Within r2SCAN+rVV10//rev-vdW-DF2, the reaction CH3C(CH2)CH3* → CH3C(CH)CH3* + H* on Ni(111) (remark: not checked against measurements) is found to have a ΔrE for separately adsorbed species of 0.01 eV.
the elementary step AlH3I* → AlH2I* + H* on the Al/Cu-terminated η2-CuAl(001) surface, with cell axes ordered b < c < a was studied in optB88-vdW//rev-vdW-DF2 (remark: this method puts whole depositions too far uphill), where its ΔrE for separately adsorbed species equals 0.21 eV.
The ligand transfer F* + SiCl3(CH3) → Cl* + SiFCl2(CH3), which hands Cl to a top In atom (originally bonded to 3 O and 3 F) on fluorine-terminated bixbyite-type In2O3(111) with a F surface density of 3.4 nm⁻² (1.78 nm² slab cell) was studied in HSE06-D3(BJ)//r2SCAN+rVV10 (remark: not checked against measurements), where its E_rxn, isolated reactants to isolated products equals -0.99 eV, its ΔE_rxn (separated reactants → adsorbed products, before desorption) equals -1.65 eV and its desorption energy of the product molecule equals 0.66 eV.
Within r2SCAN+rVV10, the reaction Si-CH3 + CH3OH → Si-OCH3 + CH4 of one molecule with one Si-CH3 bond in organosilicate glass (SiCOH) with one methyl group to each Si (modelled as Si22C22O33H66) (at one 1.85 Å bond picked for a low product, with the attacked Si bonded to 3 O and 1 C, and the leaving C to 3 H and 1 Si at angles of 111°, 111° and 112° to the bond) (remark: this method missed its lab check on reaction energies; the glass is a bond-switching model) is found to have a reaction energy (relative to the gas-phase molecule and pristine glass, by-product in the gas phase, negative if exothermic) of -1.40 eV.